Simulation summary

According to HISS, Zr<sub>Si</sub>-H<sub>i</sub> in α-quartz SiO<sub>2</sub> (space group P3<sub>2</sub>21) (net spin moment: 1 μB for charge 0, 0 μB for charge -1, metastable defect configuration for charge -1) (remark: one charge is never the lowest (negative U); one vibration describes it poorly; such values missed their lab check) has a Huang–Rhys factor in charge state 0, starting from the geometry of charge state -1 of 68, a ħΩ (charge 0, 0/-1 configuration coordinate) of 44 meV, a Huang–Rhys factor in charge state -1, starting from the geometry of charge state 0 of 68, a ħΩ (charge -1, 0/-1 configuration coordinate) of 41 meV and a free-to-bound emission linewidth at 0 K (hole capture in charge state -1) of 0.54 eV.